Calculated properties

crystal & system & theory & remark & E$_B$(Co 2p3/2) − E$_B$(substrate Co 2p3/2) [eV] & initial-state Co 2p3/2 chemical shift referenced to the substrate signal [eV] & screening component of the substrate-referenced cobalt 2p3/2 binding-energy shift [eV] \\
\hline
bare Co(0001) & surface Co atom (bonded to 9 Co, and to 2 C of the adsorbate; 0.1 Å above the adsorbate-free surface's top heavy atom) beside the adsorbed product of the step aniline → NHPh* + H* (aniline dissociates at a bond to H), coverage 1.19 per nm² & r2SCAN ΔSCF on r2SCAN+rVV10 geometries & its lab check passed, but had no case like this; the product may have lower forms; about the mean of a spin-split line & -0.04 & -0.10 & 0.06 \\